Calculated properties

| compound | symmetry | method | formation energy from the elements [eV atom⁻¹] |
|---|---|---|---|
| monoclinic Bi2SF4 | Cm, No. 8 | r2SCAN+D4 | -2.0 |